formula  symmetry  theory  remark  result
Sr$_2$MnO$_3$(OH)  P2$_1$  r²SCAN+rVV10  -  site magnetic moment (max.) 3.03 Bohr magnetons; saturation magnetization 0.00 T; E(lowest non-FM order) − E(FM) -23 meV per magnetic atom
K$_2$Ra$_2$V$_3$F$_{12}$  R$\bar{3}$m  r²SCAN+rVV10  the magnetic order is undecided  site magnetic moment (max.) 2.22 Bohr magnetons; saturation magnetization 0.13 T; E(lowest non-FM order) − E(FM) -33 meV per magnetic atom
Ac$_2$CuFeO$_6$  R$\bar{3}$  r²SCAN+U  -  site magnetic moment (max.) 3.73 Bohr magnetons; saturation magnetization 0.28 T; E(lowest non-FM order) − E(FM) 132 meV per magnetic atom
FeRhSe$_4$  P2$_1$/c  r2SCAN  -  site magnetic moment (max.) 2.96 Bohr magnetons; saturation magnetization 0.00 T; magnitude of the spin polarization at the Fermi level 0.0 %; E(lowest non-FM order) − E(FM) -16 meV per magnetic atom
Ba$_2$TcO$_4$  I4/mmm  r2SCAN  -  site magnetic moment (max.) 1.54 Bohr magnetons; saturation magnetization 0.00 T; E(lowest non-FM order) − E(FM) -271 meV per magnetic atom
PaB$_2$O$_5$  I4$_1$/amd  r2SCAN  -  site magnetic moment (max.) 0.82 Bohr magnetons; saturation magnetization 0.00 T; E(lowest non-FM order) − E(FM) -3 meV per magnetic atom
Na$_4$Li$_6$Cr$_5$F$_{24}$  I4$_1$/a  r²SCAN+U  the magnetic order is undecided  site magnetic moment (max.) 3.10 Bohr magnetons; saturation magnetization 0.44 T
NaGd$_2$CuS$_4$  R3m  PBE  -  site magnetic moment (max.) 6.88 Bohr magnetons; saturation magnetization 0.00 T; E(lowest non-FM order) − E(FM) -6 meV per magnetic atom
Cs2MnI4  P21/m  r²SCAN+rVV10  -  site magnetic moment (max.) 4.39 Bohr magnetons; saturation magnetization 0.00 T; E(lowest non-FM order) − E(FM) -1 meV per magnetic atom
Li$_2$V$_2$O$_5$  C2/m  r2SCAN  the magnetic order is undecided  site magnetic moment (max.) 1.12 Bohr magnetons; saturation magnetization 0.27 T; magnitude of the spin polarization at the Fermi level 100 %; E(lowest non-FM order) − E(FM) 0.0 meV per magnetic atom
LiMnVO$_4$  I$\bar{4}$  r²SCAN+U  -  site magnetic moment (max.) 4.02 Bohr magnetons; saturation magnetization 0.00 T; E(lowest non-FM order) − E(FM) -11 meV per magnetic atom
Na$_{10}$Fe$_2$O$_7$  Cm  r2SCAN  -  site magnetic moment (max.) 3.13 Bohr magnetons; saturation magnetization 0.00 T; E(lowest non-FM order) − E(FM) -28 meV per magnetic atom
Rb$_2$VCl$_4$  I4/mmm  r²SCAN+U  -  site magnetic moment (max.) 2.51 Bohr magnetons; saturation magnetization 0.00 T; E(lowest non-FM order) − E(FM) -31 meV per magnetic atom
K₂UCl₆  No. 139  r²SCAN+rVV10  the magnetic order is undecided  site magnetic moment (max.) 1.89 Bohr magnetons; saturation magnetization 0.00 T; E(lowest non-FM order) − E(FM) 0.0 meV per magnetic atom
FrPb$_2$FeO$_6$  Pm  r²SCAN+U  -  site magnetic moment (max.) 4.00 Bohr magnetons; saturation magnetization 0.00 T; E(lowest non-FM order) − E(FM) -4 meV per magnetic atom
FeScNbO$_6$  P1  r²SCAN+U  -  site magnetic moment (max.) 3.25 Bohr magnetons; saturation magnetization 0.00 T; E(lowest non-FM order) − E(FM) -1 meV per magnetic atom